Calculated properties

compound  space group  functional  remark  result
BaZr6Pb  Cmcm  PBEsol  -  volume 26.2 Å³/atom
Hf4Pt4InSn3  P-43m  r²SCAN  -  formation energy -1.03 eV/atom
Mn3Ni9Cd8In  Pm  r²SCAN  the magnetic order is undecided  net magnetic moment 0.73 μB/atom
Rb4KCuO3  Immm  r²SCAN  -  density 3.77 g/cm³; energy above competing phases 39 meV/atom; cohesive energy 2.90 eV/atom